According to PBEsol+D3(BJ), tetragonal ordered CdSe0.5Te0.5 in P-4m2 has a hole mass (harmonic mean over directions) of 0.136 m_e.

At the LDA+U level, rhombohedral SrSnHf2O6 in R3 shows a hole mass (harmonic mean over directions) of 1.196 m_e.